{"formula": "ordered Hf₀.₅Zr₀.₅Se₀.₇₅S₁.₂₅", "case": "2D sheet", "xc": "PBEsol", "mixing enthalpy ΔH_mix with respect to HfZrSe₄ and HfZrS₄ in the same 2D structure [meV/atom]": 1.590}
{"formula": "HfZrSeS3", "case": "sheet", "xc": "HSE06", "remark": "doubtful: it includes the strain energy of another functional's geometry", "mixing enthalpy ΔH_mix with respect to HfZrSe₄ and HfZrS₄ in the same 2D structure [meV/atom]": 1.815}